Simulation summary

When Sr-Hf co-doped wurtzite GaN with 25% Sr and 25% Hf on the cation sites (stress-free, Ga24Sr12Hf12N48 SQS supercell, one configuration, monodomain) is calculated with r²SCAN+rVV10 (remark: not checked against measurements), the stiffness matrix element C11 is 173 GPa, the stiffness matrix element C12 is 121 GPa, the stiffness matrix element C13 is 80 GPa, the stiffness matrix element C33 is 138 GPa and the stiffness matrix element C44 is 55 GPa.
When Ni migration by the vacancy mechanism in TiN (Fm-3m) (on N's site, paired with a vacancy of N) is calculated with PBEsol on r²SCAN geometries (remark: not checked against measurements), the vacancy–solute binding energy, positive for attraction is 0.04 eV.
We ran DFT-r2SCAN on an O atom (bonded to 4 In; 3.62 Å from the defect) at interstitial H (charge -1; as a hydroxyl; nearest metals In at 2.7 Å, In at 2.9 Å, In at 2.9 Å, In at 3.0 Å and In at 3.2 Å) in amorphous In2O3 (remark: such values missed their lab check; a learned potential made the glass; the structure isn't a minimum in HSE06; it may ionize in a larger cell; metals trap two of the electrons, and in HSE06 such forms are almost never as stable as charge +1; includes a lasting rearrangement of the glass) and found that its oxygen-17 quadrupolar coupling C_Q is 2.02 MHz and its asymmetry ηQ of the quadrupole coupling tensor is 0.46.
We ran harmonic transition-state theory on RPBE//rev-vdW-DF2 on cyclo[CH2CH2CH2CH2CH2CH2]* → cyclo[CH2CH2CH2CH2CH2CH]* + H* on the Al-terminated (110) surface of Al3Ti and found that its log10 of the reverse reaction rate per site in s⁻¹ at unit coverages and 300 °C is 4.8 and its log₁₀ of the surface reaction probability per collision from the gas phase at 300 °C is -20.2.